compound  space group  case  theory  remark  result
a-InGaZnO4 at a low density of 4.75 g/cm³  -  O atom (bonded to 1 In and 2 Ga; 2.80 Å from the defect) at an O vacancy holding one H (charge +1; as H on metal; the missing O was bonded to 1 In, 1 Ga and 1 Zn; nearest metals Zn at 1.8 Å, Ga at 2.2 Å, In at 2.2 Å, Ga at 3.2 Å and Zn at 3.7 Å)  HSE06 on r2SCAN geometries  such values missed their lab check; a learned potential made the glass  NQCC C_Q for ¹⁷O 5.33 MHz
clean Ru(10-10)  -  reaction SiMe3(NMe2) → C5H14NSi* + H* (by C-H scission; SiMe3(NMe2) = (dimethylamino)trimethylsilane), in-plane cell area 0.92 nm²  optB88-vdW//r2SCAN+rVV10  r2SCAN+rVV10 missed its lab check on barriers; its electronic state is in doubt; r2SCAN+rVV10's magnetism here may be an artefact  barrier height measured from the adsorbed state 0.40 eV; transition-state energy referenced to the reactants at infinite separation -1.23 eV
quartz (SiO2)  P3221, No. 154  substitutional Ir impurity at the Si site (Ir_Si), μ_tot(q = +1) = 0 μB, μ_tot(q = 0) = 1 μB, q = 0 in a metastable atomic configuration  HISS  this method missed its lab check  (1+/0) charge transition level above the VBM 2.95 eV; (1+/0) charge transition level below the CBM 6.03 eV
adsorbate-free Si(100) with p(2×2) dimer buckling  -  reaction PH2(tBu) → PH(tBu)* + H* (PH2(tBu) = (tert-butyl)phosphine), in-plane cell area 1.18 nm²  HSE06-D3(BJ)//r2SCAN+rVV10  not checked against measurements  reaction energy with the products still adsorbed and the surface annealed, referenced to the separated reactants -2.40 eV
an adlayer of atomic N on Si-terminated C49-TiSi2(021) (axes a < c < b)  -  1.36 nm² cell  r2SCAN+rVV10//rev-vdW-DF2  not checked against measurements; the surface itself rearranges; at best metastable in rev-vdW-DF2; may be far too high, as forms that rebuild the surface were set aside  E_form per adsorbate (mean, 16.2 nm⁻², N2(g) reference) -1.06 eV
reaction Ta((CH3)3CN)(N(CH3)2)3(g) + 2/3 Si3H8(g) → TaSi2(s) + CH3C(CH2)CH3(g) + 2 CH3NCH2(g) + 2 HCN(g) + 37/6 H2(g)  -  -  ωB97M(2) with measured sublimation enthalpies and rev-vdW-DF2's formation energy of the solid  the same calculation in ωB97M-V missed its lab check  enthalpy of reaction at 298 K 5.32 eV
gas-phase reaction HfI4 + cyclo[NHSiH2NHSiH2] → Hf(NHSiH2NHSiH2I)I3  -  second reactant: a molecular model of a silazane ring of two Si; surface modeled: silicon nitride  PW6B95-D3(BJ)//ωB97X-D3(BJ)  not checked against measurements; the new group bends back onto the metal, which a surface may not allow; a structure keeps a stray imaginary mode  ΔH of reaction at 298 K -96.8 kJ/mol
amorphous SiCN:H with a hydrogen content of 21 at.% (simulation cell Si46N32C26H28)  -  one Ne atom, at the limiting constriction of one cell, ringed by 6 Si, 3 C and 3 N atoms, centre 0.69 Å from the nearest atom of the unperturbed matrix, nearest contact Ne–H at 2.15 Å  transition-state theory on r2SCAN+rVV10  not checked against measurements; the glass is a bond-switching model; bonds of the glass change; uncertain by an order of magnitude or more; a real film may be far more permeable  base-10 logarithm of the gas permeability of that cell in mol/(m·s·Pa) at 25 °C in the dilute limit -43.6; base-10 logarithm of the gas permeability of that cell in mol/(m·s·Pa) at 200 °C in the dilute limit -32.7; base-10 logarithm of the gas permeability of that cell in mol/(m·s·Pa) at 400 °C in the dilute limit -27.1